Computed values

r²SCAN ΔSCF on r²SCAN+rVV10 geometries run on dried amorphous SiO2, with strained, exposed Si and 1.4 free OH per nm², C atom (bonded to 2 H and 2 C; C-C 1.53 Å; one of 2 alike) of intact adsorbed HexSH, coverage 0.69 per nm² (remark: its lab check passed, but had no case like this; one small patch, and a learned potential made the glass; the surface is metastable, as it has a lower form) finished: C 1s core-electron binding energy (CEBE) from the adsorbate-free substrate's vacuum level on a scale anchored to one measured line = 290.78 eV